{"formula": "Ca4MgO5", "sg": "I4", "case": "gap: HSE06, wavelength: 589, thickness: 500", "xc": "r2SCAN with independent particles and HSE06's gap, where absorption reaches 1 per μm", "remark": "by direct transitions alone, 0.31 eV above the indirect gap", "photon energy at α = 1 × 10⁴ cm⁻¹ [eV]": 6.03}
{"formula": "yavapaiite-type BaMo(PO4)2", "xc": "r2SCAN+U", "crystal density [g/cm³]": 4.13, "decomposition energy ΔE_d (compound minus competing phases) [meV atom⁻¹]": -19}
{"formula": "Sc3Te2Se2", "sg": "C2/m", "xc": "r2SCAN+rVV10", "cell volume per atom [Å³/atom]": 25.0}
{"formula": "GaCr4Te8(100) surface", "sg": "F-43m", "xc": "r²SCAN", "adsorption energy of intact CH4 (r²SCAN) [eV]": -0.06}
{"formula": "BaLaGaO4", "sg": "P212121", "case": "neutral O vacancy, O-rich", "xc": "r²SCAN", "formation energy E_f [eV]": 4.74}
{"formula": "CdAlSbTe", "sg": "Pmn21", "xc": "HSE", "theoretical bandgap energy [eV]": 1.84}
{"formula": "CuScTe2", "sg": "C2/m", "xc": "r2SCAN+rVV10", "ΔE_f [eV per atom]": -0.91}
{"formula": "Be15Ge16AsP32", "sg": "P-4", "xc": "r²SCAN", "shear modulus [GPa]": 47, "E [GPa]": 120}
{"formula": "LiSb3O8", "sg": "C2/c", "xc": "r²SCAN", "ΔE_f [eV per atom]": -1.64}
{"formula": "Y2CTe", "sg": "R-3m", "xc": "r²SCAN", "crystal density [g/cm³]": 5.88, "decomposition energy ΔE_d (compound minus competing phases) [meV atom⁻¹]": 6, "E_coh per atom [eV per atom]": 5.62, "DOS at E_F [per eV per atom]": 0.08}
{"formula": "åkermanite (Ca2MgSi2O7)", "case": "(001) facet", "xc": "G0W0@r2SCAN, with the vacuum from r2SCAN", "G0W0 ionization potential of the most stable surface [eV]": 5.99, "one-shot GW electron affinity at the most stable facet [eV]": -1.72}
{"formula": "PrNi5B2", "sg": "P4/mmm", "case": "(100) surface", "xc": "r²SCAN", "adsorption energy of intact CH4 (r²SCAN) [eV]": -0.23}